formula  space group  theory  result
FrPbI2Br  P4/mmm  r2SCAN+rVV10  field gradient Vzz (Fr) -0.73 ×10²¹ V/m²; field gradient's asymmetry (Fr) 0.00; field gradient Vzz (Pb) 1.69 ×10²¹ V/m²; field gradient's asymmetry (Pb) 0.00; field gradient Vzz (I) 30.7 ×10²¹ V/m²; field gradient's asymmetry (I) 0.06
Ba2NbN3  C2/c  r²SCAN  field gradient Vzz (Nb) -3.75 ×10²¹ V/m²; field gradient's asymmetry (Nb) 0.73; quadrupole coupling size (Nb) 29.0 MHz; highest NQR line (Nb) 4.62 MHz
V4GaC2S  P-6m2  r²SCAN  field gradient Vzz (Ga) -13.1 ×10²¹ V/m²; field gradient's asymmetry (Ga) 0.00; quadrupole coupling size (Ga) 54.2 MHz; highest NQR line (Ga) 27.1 MHz; field gradient Vzz (C) 0.35 ×10²¹ V/m²; field gradient's asymmetry (C) 0.00
Sc5MgIr4  P4/mmm  r²SCAN  field gradient Vzz (Mg) 1.18 ×10²¹ V/m²; field gradient's asymmetry (Mg) 0.00; quadrupole coupling size (Mg) 5.65 MHz; highest NQR line (Mg) 1.70 MHz
Li3Y3TiS8  R-3m  r²SCAN  field gradient Vzz (Li) 0.019 ×10²¹ V/m²; field gradient's asymmetry (Li) 0.61; quadrupole coupling size (Li) 0.018 MHz; highest NQR line (Li) 0.010 MHz; field gradient Vzz (Y) 2.99 ×10²¹ V/m²; field gradient's asymmetry (Y) 0.13
PdRhO3  Cmmm  r²SCAN  field gradient Vzz (Rh) 12.8 ×10²¹ V/m²; field gradient's asymmetry (Rh) 0.21
Sr8BiSb5  I-4  r2SCAN+rVV10  field gradient Vzz (Bi) 10.8 ×10²¹ V/m²; field gradient's asymmetry (Bi) 0.00; quadrupole coupling size (Bi) 111 MHz; highest NQR line (Bi) 18.4 MHz
AmZrO3  Pnma  r²SCAN  field gradient Vzz (Zr) 1.63 ×10²¹ V/m²; field gradient's asymmetry (Zr) 0.88; quadrupole coupling size (Zr) 6.92 MHz; highest NQR line (Zr) 1.86 MHz
ScNiIr2  P4/mmm  r²SCAN  field gradient Vzz (Sc) -1.30 ×10²¹ V/m²; field gradient's asymmetry (Sc) 0.00; quadrupole coupling size (Sc) 6.92 MHz; highest NQR line (Sc) 1.48 MHz; field gradient Vzz (Ni) 1.93 ×10²¹ V/m²; field gradient's asymmetry (Ni) 0.00
Mg3Pt4Ga  I4/mmm  r²SCAN  field gradient Vzz (Ga) -0.63 ×10²¹ V/m²; field gradient's asymmetry (Ga) 0.00; quadrupole coupling size (Ga) 2.60 MHz; highest NQR line (Ga) 1.30 MHz
CaAgAu  Pnma  r²SCAN  field gradient Vzz (Ca) 0.85 ×10²¹ V/m²; field gradient's asymmetry (Ca) 0.60; quadrupole coupling size (Ca) 0.841 MHz; highest NQR line (Ca) 0.173 MHz; field gradient Vzz (Ag) -2.46 ×10²¹ V/m²; field gradient's asymmetry (Ag) 0.02
AgScNpSe4  Imma  r2SCAN+rVV10  field gradient Vzz (Ag) -3.60 ×10²¹ V/m²; field gradient's asymmetry (Ag) 0.38; field gradient Vzz (Sc) -0.21 ×10²¹ V/m²; field gradient's asymmetry (Sc) 0.88; quadrupole coupling size (Sc) 1.13 MHz; highest NQR line (Sc) 0.222 MHz
La3CoGa3Sn2  P-62m  r²SCAN  field gradient Vzz (La) 4.90 ×10²¹ V/m²; field gradient's asymmetry (La) 0.91; quadrupole coupling size (La) 24.4 MHz; highest NQR line (La) 4.76 MHz; field gradient Vzz (Co) 5.49 ×10²¹ V/m²; field gradient's asymmetry (Co) 0.00
LuAgTe2  P-42_1m  r2SCAN+rVV10  field gradient Vzz (Ag) 4.51 ×10²¹ V/m²; field gradient's asymmetry (Ag) 0.00; field gradient Vzz (Lu) 1.24 ×10²¹ V/m²; field gradient's asymmetry (Lu) 0.41; quadrupole coupling size (Lu) 105 MHz; highest NQR line (Lu) 22.1 MHz
YPu3Te4  Cmmm  r2SCAN+rVV10  field gradient Vzz (Y) -0.59 ×10²¹ V/m²; field gradient's asymmetry (Y) 0.60
Pd2Cu3Ag2  C2/m  r²SCAN  field gradient Vzz (Pd) -1.09 ×10²¹ V/m²; field gradient's asymmetry (Pd) 0.81; quadrupole coupling size (Pd) 17.4 MHz; highest NQR line (Pd) 4.73 MHz; field gradient Vzz (Ag) 1.12 ×10²¹ V/m²; field gradient's asymmetry (Ag) 0.91